Formula  Space group  Method  Remark  Formation energy [eV/atom]
TaNb2  Cmmm  r2SCAN-L  doubtful: it includes the strain energy of another functional's geometry  0.00
CaMgPd2Si2  P-3m1  r2SCAN meta-GGA  -  -0.69
K2PdSe2  Cmc21  rev-vdW-DF2  doubtful: it includes the strain energy of another functional's geometry  -0.89
CuSnBi2  I-42d  PET-OMAD-S (machine-learned potential)  -  0.24
NaDyO2  R-3m  r2SCAN meta-GGA  -  -2.97
Mo3ZrS7Te  Pm  optPBE-vdW  -  -0.98
Mg3Pt2Ga4  C2/m  GGA-PBEsol  -  -0.55
Nb3MoN3  Immm  DFT-LDA  -  -1.20